## Cs₄Au₂SbP [No. 38]
rMS-RPBEl results
hole effective mass (harmonic mean over directions): 1.081 mₑ

## BaSrSb₂O₄Cl₂ [No. 38]
GAM results
hole effective mass (harmonic mean over directions): 3.001 mₑ
G_VRH: 17.09 GPa
Hill-averaged Young's modulus: 45.06 GPa
maximum zone-centre phonon frequency ω_max of the modelled cell: 563.8 cm-1
SrSbO₂Cl–BaSbO₂Cl mixing energy (Cmcm endmembers as reference): 3.313 meV atom⁻¹
isotropic Poisson ratio (VRH): 0.318